DFT-r2SCAN gives TcFe5 (P4/mmm) a maximum atomic magnetic moment μ_max of 2.78 Bohr magnetons, a saturation magnetization of 2.02 T, a Fermi-level spin polarization magnitude of 11 % and a magnetic energy difference ΔE = E_other − EFM (lowest-energy other order) of 17 meV per magnetic atom.
DFT-r2SCAN predicts that hexagonal SrPtZn4 (No. 187) has a bulk modulus B0 of 81 GPa.
r2SCAN+rVV10 predicts that orthorhombic ordered Mg0.25Cd0.75S (No. 31) has a modulus of rigidity (G) of 17 GPa and a Young's modulus of 46 GPa.
DFT-PBEsol gives orthorhombic ZrPdSb (No. 62) a formation energy of -0.8 eV/atom.
r2SCAN+rVV10 gives monoclinic IrSbSe4 (No. 12) a bulk modulus B0 of 40 GPa.
r2SCAN's bands fitted to HSE06's (with spin-orbit coupling) predicts that rhombohedral ZnAlSbTe (No. 160) has a HSE06 band gap of the underlying bands, including spin–orbit coupling of 1.81 eV.
HSE06+D3 gives hexagonal Cd(OH)Cl (cadmium hydroxychloride) (No. 186) a highest zone-centre vibrational wavenumber from HSE06, excluding the LO shift of 3797 cm^-1, a HSE06 intensity of the strongest IR band as a share of the total IR intensity of 34 %, an integrated molar absorption coefficient of the strongest IR line at the HSE06 level of 467 km/mol per formula unit and a volume-normalised total infrared band strength at the HSE06 level of 23.23 km/mol per Å³.
DFT-HSE06 predicts that triclinic CuV2O6 (copper metavanadate) (No. 2) has a HSE06 BTE mean free path Λ50 at 50% thermal conductivity accumulation at 300 K of 4.8 nm, a fraction of the scattering of heat-carrying phonons arising from four-phonon (4ph) processes in an HSE06 Boltzmann transport calculation at 300 K of 22.6 % and an increase in lattice thermal conductivity on isotopic purification at 300 K (HSE06) of 0.2 %.
r2SCAN+rVV10 gives hexagonal CsTbO2 (No. 194) a volume of 18 Å³ per atom.
Boltzmann equation in r2SCAN, with Ag's mass set to 63.5 predicts that triclinic AgZn3InS5 (No. 1) (temperature: 300, mass of: Ag, mass: 63.5) has a r2SCAN Boltzmann-transport lattice thermal conductivity κ_lat at 300 K, averaged over x, y and z, with the mass of one element artificially changed of 6.09 W/(m·K), a r2SCAN Boltzmann-transport lattice thermal conductivity κl along the best-conducting direction at 300 K after mass substitution on one element of 6.49 W/(m·K), a minimum over directions of the lattice thermal conductivity κl at 300 K from r2SCAN Boltzmann transport with mass substitution on one element of 5.78 W/(m·K), a ratio of maximum to minimum directional lattice thermal conductivity at 300 K from the Boltzmann transport equation with r2SCAN and an altered atomic mass for one element of 1.12, an isotopically pure average lattice thermal conductivity at 300 K (r2SCAN, BTE, one element's mass changed) of 6.13 W/(m·K) and an average phonon linewidth-to-frequency ratio at 300 K from the r2SCAN Boltzmann transport equation with the mass of one element modified of 2.28 %.
DFT-r2SCAN gives orthorhombic Ba2AlGe2 (No. 72) a frequency increase Δω of the highest Raman mode on a linear contraction of 1% of 9.38 cm^-1.
DFT-r2SCAN predicts that wurtsalt ZnZrN2 has a lattice thermal conductivity along the most conductive direction at 300 K (BTE, r2SCAN) of 8.24 W/(m·K) and a r2SCAN gain in phonon thermal conductivity at 300 K with all elements monoisotopic of 2.3 %.